Computed values

Q: What does PBEsol give for ferroelectric sodium nitrite?
A: The highest vibrational frequency at Γ including longitudinal-transverse optical splitting is 1365 cm⁻¹.

Q: What does RPBE give for orthorhombic molybdenum trioxide (remark: it relaxed far from the starting structure)?
A: The highest vibrational frequency at Γ including longitudinal-transverse optical splitting is 1015 cm⁻¹.

Q: What does r2SCAN+D3 give for tetragonal rutile tin dioxide?
A: The highest vibrational frequency at Γ including longitudinal-transverse optical splitting is 772 cm⁻¹.

Q: What does PBE+D3 give for ErPO4 (I41/amd)?
A: The highest vibrational frequency at Γ including longitudinal-transverse optical splitting is 1157 cm⁻¹.

Q: What does BLYP give for rocksalt barium selenide (Fm-3m, #225)?
A: The highest vibrational frequency at Γ including longitudinal-transverse optical splitting is 159 cm⁻¹ and the long-wavelength LO phonon frequency ωLO is 159 cm⁻¹.
In the lab, BaSe (Fm-3m) shows a zone-centre LO phonon of 156 cm⁻¹.

Q: What does r2SCANh give for scheelite-type barium tungstate (I41/a, #88)?
A: The highest vibrational frequency at Γ including longitudinal-transverse optical splitting is 955 cm⁻¹.

Task: estimate the r2SCAN, harmonic result for YAG (Y3Al5O12) (Ia-3d).
Answer: highest vibrational frequency at Γ including longitudinal-transverse optical splitting 868 cm⁻¹

Q: What does PBEsol, harmonic, on the crystal relaxed again in that give for Al2W3O12 (Pbcn)?
A: The highest vibrational frequency at Γ including longitudinal-transverse optical splitting is 1040 cm⁻¹.

Task: estimate the r²SCAN result for rock-salt PbTe (Fm-3m).
Answer: highest vibrational frequency at Γ including longitudinal-transverse optical splitting 115 cm⁻¹ and long-wavelength LO phonon frequency ωLO 115 cm⁻¹
Measurements on it find a zone-centre LO phonon of 114 cm⁻¹ (temperature-independent, neutron scattering and tunneling).

Q: What does HSE06 give for c-boron phosphide?
A: The highest vibrational frequency at Γ including longitudinal-transverse optical splitting is 847 cm⁻¹ and the long-wavelength LO phonon frequency ωLO is 847 cm⁻¹.
Measurements on BP (F-43m) find a zone-centre LO phonon of 828.9 cm⁻¹ (zincblende, 298 K, Raman scattering).

Task: estimate the HSE06 result for anatase titanium dioxide (I41/amd, #141).
Answer: highest vibrational frequency at Γ including longitudinal-transverse optical splitting 883 cm⁻¹

Q: What does HSEsol give for ZB gallium arsenide?
A: The highest vibrational frequency at Γ including longitudinal-transverse optical splitting is 297 cm⁻¹ and the long-wavelength LO phonon frequency ωLO is 297 cm⁻¹.
In the lab, it shows a zone-centre LO phonon of 292 cm⁻¹ (298 K, low electron density limit, Raman scattering).

Task: estimate the r2SCANh result for tetragonal BiOI (P4/nmm).
Answer: highest vibrational frequency at Γ including longitudinal-transverse optical splitting 507 cm⁻¹

Task: estimate the r2SCAN+D4 result for palmierite-type barium orthovanadate.
Answer: highest vibrational frequency at Γ including longitudinal-transverse optical splitting 938 cm⁻¹

Task: estimate the r2SCAN+D3 result for corundum-type Mg4Ta2O9 (P-3c1, #165).
Answer: highest vibrational frequency at Γ including longitudinal-transverse optical splitting 825 cm⁻¹

Q: What does PBE+D3 give for zinc-blende ZnS (F-43m)?
A: The highest vibrational frequency at Γ including longitudinal-transverse optical splitting is 340 cm⁻¹ and the long-wavelength LO phonon frequency ωLO is 340 cm⁻¹.
In the lab, it shows a zone-centre LO phonon of 352 cm⁻¹ (cubic, 300 K).